Relaxed structures from a DFT study of Ag on Ta's site at the ⟨100⟩ edge dislocation in Ta (Im-3m)

They can include metastable forms and reference structures, such as a clean host or a free molecule. Learned potentials proposed many of the starting structures, and made any amorphous part.

The defect in the dipole's cell (AgTa407), relaxed in PBEsol with the first 194 atoms held:
408
Lattice="28.0768 0 0 0.112 27.8346 2.3206 0 0 9.2825" pbc="T T T"
Ta 19.383 0.775 2.318
Ta 22.782 0.793 2.319
Ta 15.951 0.914 2.319
Ta 26.24 0.953 2.319
Ta 17.715 3.101 2.318
Ta 21.093 3.052 2.319
Ta 24.468 3.122 2.318
Ta 14.313 3.249 2.318
Ta 27.883 3.274 2.318
Ta 3.347 3.497 2.319
Ta 10.697 3.538 2.317
Ta 7.019 3.828 2.317
Ta 16.106 5.436 2.319
Ta 19.435 5.353 2.319
Ta 22.764 5.365 2.319
Ta 26.097 5.458 2.318
Ta 1.37 5.593 2.318
Ta 12.763 5.572 2.317
Ta 4.778 5.749 2.321
Ta 9.258 5.774 2.313
Ta 17.836 7.697 2.318
Ta 21.106 7.659 2.319
Ta 24.381 7.711 2.319
Ta 14.589 7.81 2.318
Ta 27.636 7.831 2.318
Ta 2.739 8.019 2.319
Ta 11.427 8.005 2.315
Ta 5.71 8.284 2.317
Ta 8.484 8.375 2.315
Ta 19.503 10.005 2.319
Ta 22.727 10.01 2.32
Ta 16.317 10.117 2.317
Ta 25.921 10.127 2.32
Ta 0.963 10.323 2.319
Ta 13.211 10.316 2.317
Ta 21.123 12.34 2.32
Ta 17.958 12.429 2.319
Ta 24.292 12.435 2.32
Ta 19.552 14.721 2.321
Ta 22.71 14.726 2.319
Ta 21.143 17.031 2.32
Ta 19.74 19.46 2.322
Ta 22.514 19.551 2.32
Ta 18.967 22.061 2.325
Ta 23.446 22.086 2.318
Ta 21.206 24.007 2.319
Ta 19.495 26.333 2.319
Ta 22.897 26.362 2.319
Ta 17.678 0.828 4.639
Ta 21.081 0.765 4.639
Ta 24.498 0.855 4.64
Ta 19.401 3.06 4.639
Ta 22.783 3.075 4.639
Ta 16.023 3.164 4.639
Ta 26.164 3.188 4.639
Ta 1.551 3.376 4.639
Ta 12.562 3.352 4.638
Ta 5.207 3.688 4.639
Ta 8.789 3.801 4.638
Ta 21.1 5.344 4.639
Ta 17.769 5.387 4.64
Ta 24.431 5.407 4.639
Ta 14.436 5.5 4.639
Ta 27.765 5.52 4.638
Ta 11.097 5.629 4.637
Ta 3.053 5.663 4.64
Ta 6.778 5.936 4.645
Ta 16.206 7.748 4.639
Ta 19.47 7.666 4.639
Ta 22.744 7.674 4.64
Ta 26.014 7.767 4.639
Ta 1.161 7.909 4.639
Ta 12.992 7.902 4.637
Ta 4.266 8.111 4.638
Ta 9.918 8.076 4.635
Ta 7.119 8.6 4.637
Ta 17.903 10.046 4.639
Ta 21.115 9.994 4.641
Ta 24.33 10.056 4.641
Ta 14.75 10.207 4.638
Ta 27.495 10.216 4.64
Ta 19.537 12.363 4.64
Ta 22.71 12.371 4.641
Ta 16.396 12.52 4.639
Ta 25.858 12.526 4.64
Ta 21.129 14.691 4.641
Ta 17.979 14.809 4.641
Ta 24.281 14.818 4.64
Ta 19.545 17.056 4.641
Ta 22.715 17.067 4.64
Ta 21.105 19.235 4.641
Ta 21.446 21.899 4.638
Ta 19.435 24.034 4.64
Ta 23.018 24.146 4.639
Ta 21.181 26.31 4.64
Ta 17.755 26.41 4.64
Ta 24.671 26.476 4.64
Ta 19.383 0.775 6.96
Ta 22.782 0.793 6.96
Ta 15.951 0.914 6.96
Ta 26.24 0.953 6.96
Ta 17.715 3.101 6.96
Ta 21.093 3.052 6.96
Ta 24.468 3.122 6.959
Ta 14.313 3.249 6.96
Ta 27.883 3.274 6.959
Ta 3.347 3.497 6.96
Ta 10.697 3.538 6.958
Ta 7.019 3.828 6.959
Ta 16.106 5.436 6.96
Ta 19.435 5.353 6.96
Ta 22.764 5.365 6.96
Ta 26.097 5.458 6.959
Ta 1.37 5.593 6.959
Ta 12.763 5.572 6.958
Ta 4.778 5.749 6.962
Ta 9.258 5.774 6.954
Ta 17.836 7.697 6.96
Ta 21.106 7.659 6.961
Ta 24.381 7.711 6.96
Ta 14.589 7.81 6.959
Ta 27.636 7.831 6.959
Ta 2.739 8.019 6.96
Ta 11.427 8.005 6.956
Ta 5.71 8.284 6.958
Ta 8.484 8.375 6.956
Ta 19.503 10.005 6.96
Ta 22.727 10.01 6.962
Ta 16.317 10.117 6.959
Ta 25.921 10.127 6.961
Ta 0.963 10.323 6.96
Ta 13.211 10.316 6.958
Ta 21.123 12.34 6.962
Ta 17.958 12.429 6.96
Ta 24.292 12.435 6.961
Ta 19.552 14.721 6.962
Ta 22.71 14.726 6.961
Ta 21.143 17.031 6.961
Ta 19.741 19.461 6.963
Ta 22.515 19.551 6.961
Ta 18.966 22.062 6.966
Ta 23.446 22.086 6.959
Ta 21.206 24.007 6.961
Ta 19.495 26.333 6.96
Ta 22.897 26.362 6.96
Ta 17.678 0.828 9.28
Ta 21.081 0.765 9.28
Ta 24.498 0.855 9.281
Ta 19.401 3.06 9.28
Ta 22.783 3.075 9.28
Ta 16.023 3.164 9.28
Ta 26.164 3.188 9.28
Ta 1.551 3.376 9.28
Ta 12.562 3.352 9.279
Ta 5.206 3.688 9.28
Ta 8.789 3.801 9.279
Ta 21.1 5.343 9.28
Ta 17.769 5.387 9.281
Ta 24.431 5.407 9.279
Ta 14.436 5.5 9.28
Ta 27.765 5.52 9.279
Ta 11.097 5.629 9.277
Ta 3.053 5.663 9.281
Ta 6.778 5.936 9.285
Ta 16.206 7.748 9.28
Ta 19.47 7.666 9.28
Ta 22.744 7.674 9.281
Ta 26.014 7.767 9.28
Ta 1.161 7.909 9.28
Ta 12.992 7.902 9.277
Ta 4.266 8.111 9.279
Ta 9.918 8.076 9.276
Ta 7.119 8.6 9.277
Ta 17.903 10.046 9.279
Ta 21.115 9.994 9.281
Ta 24.33 10.056 9.282
Ta 14.75 10.207 9.279
Ta 27.495 10.216 9.28
Ta 19.537 12.363 9.281
Ta 22.71 12.371 9.282
Ta 16.395 12.52 9.279
Ta 25.858 12.526 9.28
Ta 21.129 14.691 9.282
Ta 17.979 14.809 9.282
Ta 24.282 14.818 9.281
Ta 19.545 17.056 9.282
Ta 22.715 17.067 9.281
Ta 21.105 19.235 9.282
Ta 21.447 21.899 9.277
Ta 19.435 24.034 9.281
Ta 23.018 24.146 9.28
Ta 21.181 26.31 9.28
Ta 17.755 26.41 9.281
Ta 24.671 26.476 9.281
Ta 1.739 1.215 2.317
Ta 12.309 1.243 2.317
Ta 5.327 1.473 2.319
Ta 8.73 1.502 2.319
Ta 4.004 10.597 2.318
Ta 10.189 10.618 2.316
Ta 7.081 10.803 2.317
Ta 14.851 12.638 2.318
Ta 27.404 12.642 2.319
Ta 2.403 12.884 2.318
Ta 11.787 12.892 2.317
Ta 5.513 13.106 2.318
Ta 8.673 13.112 2.316
Ta 16.439 14.945 2.319
Ta 25.819 14.953 2.32
Ta 0.819 15.196 2.319
Ta 13.374 15.199 2.318
Ta 3.935 15.401 2.317
Ta 10.263 15.407 2.317
Ta 7.1 15.476 2.317
Ta 18.035 17.218 2.32
Ta 24.22 17.24 2.319
Ta 15.013 17.519 2.32
Ta 27.261 17.513 2.318
Ta 2.301 17.705 2.318
Ta 11.909 17.714 2.319
Ta 5.503 17.83 2.317
Ta 8.713 17.835 2.317
Ta 16.794 19.83 2.322
Ta 25.488 19.817 2.319
Ta 0.593 20.004 2.319
Ta 13.632 20.024 2.319
Ta 3.834 20.12 2.318
Ta 10.398 20.133 2.317
Ta 7.117 20.171 2.317
Ta 26.857 22.242 2.319
Ta 15.458 22.263 2.32
Ta 2.131 22.379 2.32
Ta 12.114 22.4 2.317
Ta 5.467 22.46 2.319
Ta 8.783 22.47 2.317
Ta 17.527 24.297 2.319
Ta 24.878 24.337 2.318
Ta 0.343 24.559 2.318
Ta 13.909 24.584 2.318
Ta 3.76 24.712 2.319
Ta 10.506 24.732 2.318
Ta 7.133 24.802 2.318
Ta 15.913 26.592 2.319
Ta 26.486 26.619 2.319
Ta 1.985 26.88 2.317
Ta 12.273 26.919 2.318
Ta 5.443 27.04 2.318
Ta 8.84 27.059 2.318
Ta 14.16 1.058 4.639
Ta 28.017 1.079 4.639
Ta 3.551 1.358 4.639
Ta 10.473 1.424 4.638
Ta 7.042 1.522 4.638
Ta 2.486 10.444 4.64
Ta 11.693 10.442 4.637
Ta 5.508 10.768 4.639
Ta 8.68 10.778 4.638
Ta 0.866 12.761 4.639
Ta 13.315 12.759 4.638
Ta 3.943 13.02 4.639
Ta 10.245 13.03 4.637
Ta 7.095 13.144 4.635
Ta 14.91 15.078 4.64
Ta 27.357 15.076 4.639
Ta 2.365 15.312 4.636
Ta 11.83 15.318 4.636
Ta 5.515 15.469 4.641
Ta 8.685 15.476 4.642
Ta 16.533 17.394 4.641
Ta 25.736 17.391 4.639
Ta 0.729 17.62 4.64
Ta 13.474 17.629 4.64
Ta 3.902 17.78 4.639
Ta 7.108 17.83 4.629
Ta 10.312 17.791 4.64
Ta 23.956 19.725 4.639
Ta 18.307 19.762 4.642
Ta 15.231 19.934 4.642
Ta 27.064 19.926 4.64
Ta 2.224 20.067 4.644
Ta 12.004 20.085 4.643
Ta 5.46 20.155 4.605
Ta 8.773 20.163 4.603
Ta 17.127 22.208 4.641
Ta 25.172 22.172 4.639
Ta 0.463 22.313 4.642
Ta 13.784 22.332 4.64
Ta 3.805 22.423 4.641
Ta 10.444 22.442 4.638
Ta 7.125 22.493 4.633
Ta 15.66 24.482 4.639
Ta 26.675 24.458 4.639
Ta 2.062 24.644 4.638
Ta 5.448 24.749 4.644
Ta 12.2 24.667 4.638
Ta 8.817 24.764 4.643
Ta 0.208 26.755 4.639
Ta 14.062 26.776 4.639
Ta 3.73 26.977 4.636
Ta 10.544 27.004 4.637
Ta 7.143 27.069 4.637
Ta 1.739 1.215 6.96
Ta 12.309 1.243 6.96
Ta 5.327 1.473 6.958
Ta 8.73 1.502 6.958
Ta 4.003 10.597 6.959
Ta 10.189 10.618 6.958
Ta 7.081 10.803 6.958
Ta 14.852 12.637 6.959
Ta 27.403 12.641 6.96
Ta 2.404 12.886 6.96
Ta 11.786 12.895 6.958
Ta 5.517 13.109 6.959
Ta 8.669 13.114 6.957
Ta 16.437 14.946 6.961
Ta 25.821 14.953 6.96
Ta 0.821 15.2 6.96
Ta 13.372 15.204 6.96
Ta 3.926 15.395 6.958
Ta 10.272 15.401 6.959
Ta 7.1 15.496 6.958
Ta 18.036 17.218 6.961
Ta 24.219 17.239 6.96
Ta 15.012 17.521 6.96
Ta 27.261 17.512 6.96
Ta 2.31 17.715 6.959
Ta 11.901 17.725 6.96
Ta 5.477 17.79 6.959
Ta 8.739 17.794 6.958
Ta 16.796 19.831 6.963
Ta 25.487 19.817 6.96
Ta 0.579 20.004 6.96
Ta 13.646 20.026 6.961
Ta 3.842 20.119 6.959
Ta 10.39 20.132 6.958
Ag 7.118 20.173 6.958
Ta 26.856 22.241 6.96
Ta 15.459 22.263 6.961
Ta 2.141 22.373 6.96
Ta 12.105 22.394 6.959
Ta 5.437 22.503 6.96
Ta 8.812 22.514 6.959
Ta 17.525 24.297 6.961
Ta 24.878 24.336 6.959
Ta 0.345 24.558 6.96
Ta 13.908 24.583 6.959
Ta 3.753 24.72 6.96
Ta 10.513 24.74 6.96
Ta 7.132 24.774 6.959
Ta 15.915 26.592 6.96
Ta 26.485 26.619 6.96
Ta 1.984 26.881 6.959
Ta 12.273 26.919 6.959
Ta 5.444 27.045 6.959
Ta 8.84 27.064 6.96
Ta 14.161 1.058 9.28
Ta 28.016 1.079 9.281
Ta 3.554 1.357 9.28
Ta 10.469 1.423 9.279
Ta 7.043 1.526 9.28
Ta 2.486 10.445 9.281
Ta 11.693 10.442 9.277
Ta 5.508 10.768 9.278
Ta 8.68 10.778 9.277
Ta 0.866 12.761 9.28
Ta 13.315 12.76 9.279
Ta 3.943 13.02 9.28
Ta 10.245 13.03 9.278
Ta 7.096 13.144 9.281
Ta 14.91 15.078 9.281
Ta 27.357 15.076 9.281
Ta 2.365 15.312 9.283
Ta 11.83 15.319 9.283
Ta 5.515 15.468 9.274
Ta 8.685 15.477 9.275
Ta 16.533 17.394 9.283
Ta 25.736 17.391 9.28
Ta 0.73 17.62 9.279
Ta 13.474 17.629 9.28
Ta 3.902 17.781 9.277
Ta 7.108 17.829 9.287
Ta 10.312 17.79 9.278
Ta 23.957 19.725 9.281
Ta 18.308 19.761 9.284
Ta 15.231 19.934 9.282
Ta 27.063 19.927 9.28
Ta 2.224 20.068 9.275
Ta 12.004 20.084 9.275
Ta 5.46 20.154 9.312
Ta 8.772 20.163 9.311
Ta 17.126 22.207 9.283
Ta 25.171 22.172 9.28
Ta 0.463 22.313 9.28
Ta 13.784 22.332 9.278
Ta 3.806 22.423 9.279
Ta 10.444 22.443 9.278
Ta 7.125 22.494 9.284
Ta 15.66 24.482 9.281
Ta 26.675 24.458 9.28
Ta 2.062 24.644 9.282
Ta 5.448 24.75 9.275
Ta 12.2 24.667 9.281
Ta 8.818 24.764 9.275
Ta 0.208 26.756 9.279
Ta 14.062 26.776 9.279
Ta 3.729 26.977 9.281
Ta 10.544 27.004 9.281
Ta 7.143 27.069 9.281

The host alone in the perfect supercell (Ta252), relaxed in PBEsol:
252
Lattice="22.9729 0 0 11.4865 20.8855 0 0 0 9.2825" pbc="T T T"
Ta 0 0 0
Ta 3.282 0 0
Ta 6.564 0 0
Ta 9.845 0 0
Ta 13.127 0 0
Ta 16.409 0 0
Ta 19.691 0 0
Ta 1.641 2.321 0
Ta 4.923 2.321 0
Ta 8.205 2.321 0
Ta 11.486 2.321 0
Ta 14.768 2.321 0
Ta 18.05 2.321 0
Ta 21.332 2.321 0
Ta 3.282 4.641 0
Ta 6.564 4.641 0
Ta 9.845 4.641 0
Ta 13.127 4.641 0
Ta 16.409 4.641 0
Ta 19.691 4.641 0
Ta 22.973 4.641 0
Ta 4.923 6.962 0
Ta 8.205 6.962 0
Ta 11.486 6.962 0
Ta 14.768 6.962 0
Ta 18.05 6.962 0
Ta 21.332 6.962 0
Ta 24.614 6.962 0
Ta 6.564 9.283 0
Ta 9.845 9.283 0
Ta 13.127 9.283 0
Ta 16.409 9.283 0
Ta 19.691 9.283 0
Ta 22.973 9.283 0
Ta 26.255 9.283 0
Ta 8.205 11.603 0
Ta 11.486 11.603 0
Ta 14.768 11.603 0
Ta 18.05 11.603 0
Ta 21.332 11.603 0
Ta 24.614 11.603 0
Ta 27.896 11.603 0
Ta 9.846 13.924 0
Ta 13.127 13.924 0
Ta 16.409 13.924 0
Ta 19.691 13.924 0
Ta 22.973 13.924 0
Ta 26.255 13.924 0
Ta 29.537 13.924 0
Ta 11.486 16.244 0
Ta 14.768 16.244 0
Ta 18.05 16.244 0
Ta 21.332 16.244 0
Ta 24.614 16.244 0
Ta 27.896 16.244 0
Ta 31.177 16.244 0
Ta 13.127 18.565 0
Ta 16.409 18.565 0
Ta 19.691 18.565 0
Ta 22.973 18.565 0
Ta 26.255 18.565 0
Ta 29.537 18.565 0
Ta 32.819 18.565 0
Ta 1.641 0 2.321
Ta 4.923 0 2.321
Ta 8.205 0 2.321
Ta 11.486 0 2.321
Ta 14.768 0 2.321
Ta 18.05 0 2.321
Ta 21.332 0 2.321
Ta 3.282 2.321 2.321
Ta 6.564 2.321 2.321
Ta 9.846 2.321 2.321
Ta 13.127 2.321 2.321
Ta 16.409 2.321 2.321
Ta 19.691 2.321 2.321
Ta 22.973 2.321 2.321
Ta 4.923 4.641 2.321
Ta 8.205 4.641 2.321
Ta 11.486 4.641 2.321
Ta 14.768 4.641 2.321
Ta 18.05 4.641 2.321
Ta 21.332 4.641 2.321
Ta 24.614 4.641 2.321
Ta 6.564 6.962 2.321
Ta 9.845 6.962 2.321
Ta 13.127 6.962 2.321
Ta 16.409 6.962 2.321
Ta 19.691 6.962 2.321
Ta 22.973 6.962 2.321
Ta 26.255 6.962 2.321
Ta 8.205 9.283 2.321
Ta 11.486 9.283 2.321
Ta 14.768 9.283 2.321
Ta 18.05 9.283 2.321
Ta 21.332 9.283 2.321
Ta 24.614 9.283 2.321
Ta 27.896 9.283 2.321
Ta 6.564 11.603 2.321
Ta 9.845 11.603 2.321
Ta 13.127 11.603 2.321
Ta 16.409 11.603 2.321
Ta 19.691 11.603 2.321
Ta 22.973 11.603 2.321
Ta 26.255 11.603 2.321
Ta 8.205 13.924 2.321
Ta 11.486 13.924 2.321
Ta 14.768 13.924 2.321
Ta 18.05 13.924 2.321
Ta 21.332 13.924 2.321
Ta 24.614 13.924 2.321
Ta 27.896 13.924 2.321
Ta 9.845 16.244 2.321
Ta 13.127 16.244 2.321
Ta 16.409 16.244 2.321
Ta 19.691 16.244 2.321
Ta 22.973 16.244 2.321
Ta 26.255 16.244 2.321
Ta 29.537 16.244 2.321
Ta 11.486 18.565 2.321
Ta 14.768 18.565 2.321
Ta 18.05 18.565 2.321
Ta 21.332 18.565 2.321
Ta 24.614 18.565 2.321
Ta 27.896 18.565 2.321
Ta 31.177 18.565 2.321
Ta 0 0 4.641
Ta 3.282 0 4.641
Ta 6.564 0 4.641
Ta 9.845 0 4.641
Ta 13.127 0 4.641
Ta 16.409 0 4.641
Ta 19.691 0 4.641
Ta 1.641 2.321 4.641
Ta 4.923 2.321 4.641
Ta 8.205 2.321 4.641
Ta 11.486 2.321 4.641
Ta 14.768 2.321 4.641
Ta 18.05 2.321 4.641
Ta 21.332 2.321 4.641
Ta 3.282 4.641 4.641
Ta 6.564 4.641 4.641
Ta 9.845 4.641 4.641
Ta 13.127 4.641 4.641
Ta 16.409 4.641 4.641
Ta 19.691 4.641 4.641
Ta 22.973 4.641 4.641
Ta 4.923 6.962 4.641
Ta 8.205 6.962 4.641
Ta 11.486 6.962 4.641
Ta 14.768 6.962 4.641
Ta 18.05 6.962 4.641
Ta 21.332 6.962 4.641
Ta 24.614 6.962 4.641
Ta 6.564 9.283 4.641
Ta 9.845 9.283 4.641
Ta 13.127 9.283 4.641
Ta 16.409 9.283 4.641
Ta 19.691 9.283 4.641
Ta 22.973 9.283 4.641
Ta 26.255 9.283 4.641
Ta 8.205 11.603 4.641
Ta 11.486 11.603 4.641
Ta 14.768 11.603 4.641
Ta 18.05 11.603 4.641
Ta 21.332 11.603 4.641
Ta 24.614 11.603 4.641
Ta 27.896 11.603 4.641
Ta 9.846 13.924 4.641
Ta 13.127 13.924 4.641
Ta 16.409 13.924 4.641
Ta 19.691 13.924 4.641
Ta 22.973 13.924 4.641
Ta 26.255 13.924 4.641
Ta 29.537 13.924 4.641
Ta 11.486 16.244 4.641
Ta 14.768 16.244 4.641
Ta 18.05 16.244 4.641
Ta 21.332 16.244 4.641
Ta 24.614 16.244 4.641
Ta 27.896 16.244 4.641
Ta 31.177 16.244 4.641
Ta 13.127 18.565 4.641
Ta 16.409 18.565 4.641
Ta 19.691 18.565 4.641
Ta 22.973 18.565 4.641
Ta 26.255 18.565 4.641
Ta 29.537 18.565 4.641
Ta 32.819 18.565 4.641
Ta 1.641 0 6.962
Ta 4.923 0 6.962
Ta 8.205 0 6.962
Ta 11.486 0 6.962
Ta 14.768 0 6.962
Ta 18.05 0 6.962
Ta 21.332 0 6.962
Ta 3.282 2.321 6.962
Ta 6.564 2.321 6.962
Ta 9.846 2.321 6.962
Ta 13.127 2.321 6.962
Ta 16.409 2.321 6.962
Ta 19.691 2.321 6.962
Ta 22.973 2.321 6.962
Ta 4.923 4.641 6.962
Ta 8.205 4.641 6.962
Ta 11.486 4.641 6.962
Ta 14.768 4.641 6.962
Ta 18.05 4.641 6.962
Ta 21.332 4.641 6.962
Ta 24.614 4.641 6.962
Ta 6.564 6.962 6.962
Ta 9.845 6.962 6.962
Ta 13.127 6.962 6.962
Ta 16.409 6.962 6.962
Ta 19.691 6.962 6.962
Ta 22.973 6.962 6.962
Ta 26.255 6.962 6.962
Ta 8.205 9.283 6.962
Ta 11.486 9.283 6.962
Ta 14.768 9.283 6.962
Ta 18.05 9.283 6.962
Ta 21.332 9.283 6.962
Ta 24.614 9.283 6.962
Ta 27.896 9.283 6.962
Ta 6.564 11.603 6.962
Ta 9.845 11.603 6.962
Ta 13.127 11.603 6.962
Ta 16.409 11.603 6.962
Ta 19.691 11.603 6.962
Ta 22.973 11.603 6.962
Ta 26.255 11.603 6.962
Ta 8.205 13.924 6.962
Ta 11.486 13.924 6.962
Ta 14.768 13.924 6.962
Ta 18.05 13.924 6.962
Ta 21.332 13.924 6.962
Ta 24.614 13.924 6.962
Ta 27.896 13.924 6.962
Ta 9.845 16.244 6.962
Ta 13.127 16.244 6.962
Ta 16.409 16.244 6.962
Ta 19.691 16.244 6.962
Ta 22.973 16.244 6.962
Ta 26.255 16.244 6.962
Ta 29.537 16.244 6.962
Ta 11.486 18.565 6.962
Ta 14.768 18.565 6.962
Ta 18.05 18.565 6.962
Ta 21.332 18.565 6.962
Ta 24.614 18.565 6.962
Ta 27.896 18.565 6.962
Ta 31.177 18.565 6.962

The defect in the perfect supercell (AgTa251), relaxed in PBEsol with the first 44 atoms held:
252
Lattice="22.9729 0 0 11.4865 20.8855 0 0 0 9.2825" pbc="T T T"
Ta 11.487 2.321 0
Ta 11.487 6.962 0
Ta 9.846 9.283 0
Ta 13.127 9.283 0
Ta 18.05 11.603 0
Ta 21.332 11.603 0
Ta 24.614 11.603 0
Ta 22.973 13.924 0
Ta 22.973 18.565 0
Ta 11.487 0 2.321
Ta 11.487 4.641 2.321
Ta 9.846 6.962 2.321
Ta 13.127 6.962 2.321
Ta 8.205 9.283 2.321
Ta 11.487 9.283 2.321
Ta 14.768 9.283 2.321
Ta 19.691 11.603 2.321
Ta 22.973 11.603 2.321
Ta 26.255 11.603 2.321
Ta 21.332 13.924 2.321
Ta 24.614 13.924 2.321
Ta 22.973 16.244 2.321
Ta 11.487 2.321 4.641
Ta 11.487 6.962 4.641
Ta 9.846 9.283 4.641
Ta 13.127 9.283 4.641
Ta 18.05 11.603 4.641
Ta 21.332 11.603 4.641
Ta 24.614 11.603 4.641
Ta 22.973 13.924 4.641
Ta 22.973 18.565 4.641
Ta 11.487 0 6.962
Ta 11.487 4.641 6.962
Ta 9.846 6.962 6.962
Ta 13.127 6.962 6.962
Ta 8.205 9.283 6.962
Ta 11.487 9.283 6.962
Ta 14.768 9.283 6.962
Ta 19.691 11.603 6.962
Ta 22.973 11.603 6.962
Ta 26.255 11.603 6.962
Ta 21.332 13.924 6.962
Ta 24.614 13.924 6.962
Ta 22.973 16.244 6.962
Ag 0 0 0
Ta 3.288 -0.001 0.002
Ta 6.577 0.001 0.001
Ta 9.843 0 0
Ta 13.131 0.001 0
Ta 16.397 0 -0.001
Ta 19.685 0.002 -0.001
Ta 4.913 2.316 0.002
Ta 8.203 2.321 0.001
Ta 1.667 2.355 -0.001
Ta 3.287 4.649 -0.001
Ta 6.563 4.638 0
Ta 9.845 4.64 0.001
Ta 13.128 4.641 0
Ta 16.41 4.638 0
Ta 4.923 6.961 0
Ta 8.206 6.961 0
Ta 14.767 6.961 0.001
Ta 18.051 6.96 -0.001
Ta 6.565 9.283 0
Ta 16.409 9.281 0
Ta 19.691 9.282 0
Ta 22.972 9.28 -0.001
Ta 26.256 9.282 -0.001
Ta 8.204 11.604 0.001
Ta 11.488 11.606 0.001
Ta 14.769 11.603 0
Ta 27.895 11.603 0.001
Ta 9.848 13.922 0.002
Ta 13.127 13.921 0.002
Ta 16.409 13.926 0.001
Ta 19.692 13.924 0
Ta 26.254 13.925 0
Ta 29.538 13.925 0.001
Ta 14.774 16.238 0.001
Ta 18.049 16.248 0
Ta 21.332 16.245 0.001
Ta 24.615 16.245 0
Ta 27.897 16.248 0
Ta 31.173 16.237 0.001
Ta 11.487 16.254 0.002
Ta 13.153 18.529 0.004
Ta 32.793 18.531 0.002
Ta 16.401 18.569 0.002
Ta 19.688 18.565 0.002
Ta 26.258 18.565 -0.001
Ta 4.912 0.002 2.319
Ta 8.205 0 2.321
Ta 14.769 -0.001 2.32
Ta 18.064 -0.001 2.315
Ta 3.274 2.318 2.32
Ta 6.563 2.32 2.321
Ta 9.846 2.321 2.321
Ta 13.128 2.32 2.321
Ta 16.411 2.317 2.319
Ta 19.701 2.315 2.317
Ta 22.971 2.325 2.322
Ta 4.923 4.639 2.323
Ta 8.204 4.641 2.322
Ta 14.769 4.641 2.321
Ta 18.05 4.638 2.321
Ta 21.334 4.632 2.315
Ta 24.61 4.631 2.317
Ta 6.565 6.963 2.32
Ta 16.41 6.963 2.32
Ta 19.693 6.96 2.321
Ta 22.972 6.959 2.32
Ta 26.253 6.959 2.321
Ta 18.049 9.285 2.32
Ta 21.332 9.283 2.319
Ta 24.614 9.283 2.319
Ta 27.896 9.284 2.32
Ta 6.563 11.602 2.322
Ta 9.845 11.603 2.32
Ta 13.128 11.604 2.32
Ta 16.41 11.602 2.321
Ta 8.208 13.927 2.322
Ta 11.486 13.926 2.323
Ta 14.767 13.926 2.323
Ta 18.05 13.923 2.32
Ta 27.896 13.923 2.321
Ta 16.409 16.247 2.324
Ta 19.69 16.245 2.322
Ta 26.256 16.245 2.321
Ta 29.537 16.246 2.322
Ta 9.85 16.255 2.318
Ta 13.125 16.255 2.319
Ta 11.489 18.56 2.326
Ta 14.76 18.572 2.322
Ta 18.049 18.567 2.322
Ta 21.333 18.565 2.321
Ta 24.614 18.565 2.321
Ta 27.897 18.567 2.318
Ta 31.187 18.568 2.319
Ta 1.663 0.003 2.355
Ta 32.797 20.881 2.356
Ta 0.001 0 4.641
Ta 3.293 0 4.641
Ta 6.56 0.001 4.643
Ta 9.842 0 4.641
Ta 13.131 0 4.642
Ta 16.413 0 4.64
Ta 19.68 0 4.641
Ta 1.633 2.314 4.641
Ta 4.922 2.325 4.643
Ta 8.204 2.322 4.642
Ta 14.769 2.321 4.641
Ta 18.051 2.324 4.639
Ta 21.339 2.312 4.64
Ta 3.28 4.642 4.642
Ta 6.563 4.641 4.642
Ta 9.846 4.641 4.642
Ta 13.128 4.641 4.641
Ta 16.41 4.64 4.64
Ta 19.693 4.64 4.639
Ta 22.971 4.662 4.639
Ta 4.923 6.962 4.641
Ta 8.204 6.961 4.641
Ta 14.769 6.961 4.641
Ta 18.05 6.96 4.641
Ta 21.332 6.961 4.641
Ta 24.614 6.961 4.639
Ta 6.564 9.283 4.641
Ta 16.41 9.283 4.641
Ta 19.691 9.28 4.641
Ta 22.973 9.283 4.641
Ta 26.255 9.281 4.641
Ta 8.205 11.605 4.642
Ta 11.486 11.603 4.642
Ta 14.769 11.605 4.642
Ta 27.896 11.603 4.642
Ta 9.846 13.925 4.643
Ta 13.128 13.925 4.642
Ta 16.41 13.926 4.641
Ta 19.691 13.925 4.641
Ta 26.256 13.924 4.641
Ta 29.537 13.924 4.642
Ta 11.49 16.224 4.644
Ta 14.767 16.246 4.644
Ta 18.049 16.246 4.642
Ta 21.332 16.245 4.642
Ta 24.614 16.245 4.641
Ta 27.897 16.245 4.641
Ta 31.18 16.244 4.641
Ta 13.121 18.574 4.644
Ta 16.409 18.562 4.644
Ta 19.691 18.565 4.642
Ta 26.256 18.564 4.641
Ta 29.538 18.561 4.64
Ta 32.827 18.572 4.643
Ta 1.663 0.005 6.928
Ta 21.311 -0.002 6.927
Ta 4.91 0.002 6.968
Ta 8.204 0.001 6.963
Ta 14.769 0 6.962
Ta 18.062 -0.001 6.964
Ta 3.273 2.318 6.965
Ta 6.563 2.319 6.965
Ta 9.846 2.321 6.962
Ta 13.127 2.321 6.962
Ta 16.411 2.318 6.96
Ta 19.7 2.315 6.961
Ta 22.971 2.326 6.957
Ta 4.923 4.64 6.96
Ta 8.204 4.641 6.962
Ta 14.77 4.641 6.961
Ta 18.05 4.639 6.959
Ta 21.335 4.631 6.963
Ta 24.611 4.632 6.965
Ta 6.564 6.963 6.962
Ta 16.409 6.963 6.963
Ta 19.692 6.96 6.959
Ta 22.974 6.96 6.96
Ta 26.252 6.959 6.96
Ta 18.049 9.284 6.961
Ta 21.331 9.283 6.962
Ta 24.614 9.283 6.963
Ta 27.897 9.284 6.961
Ta 6.564 11.602 6.963
Ta 9.846 11.604 6.963
Ta 13.127 11.603 6.963
Ta 16.41 11.601 6.962
Ta 8.207 13.927 6.962
Ta 11.488 13.927 6.963
Ta 14.767 13.926 6.962
Ta 18.05 13.923 6.963
Ta 27.895 13.923 6.963
Ta 16.41 16.248 6.961
Ta 19.69 16.245 6.962
Ta 26.256 16.245 6.961
Ta 29.538 16.247 6.96
Ta 9.85 16.255 6.966
Ta 13.126 16.254 6.968
Ta 11.489 18.561 6.961
Ta 14.758 18.571 6.966
Ta 18.049 18.569 6.964
Ta 21.332 18.565 6.962
Ta 24.614 18.565 6.961
Ta 27.898 18.566 6.961
Ta 31.186 18.568 6.963
Ta 14.772 2.321 9.281
Ta 18.059 2.317 9.281
Ta 21.306 2.358 9.279
Ta 19.686 4.648 9.281
Ta 22.973 4.633 9.281
Ta 21.332 6.965 9.281
Ta 24.612 6.964 9.281
Ta 29.547 18.57 9.281
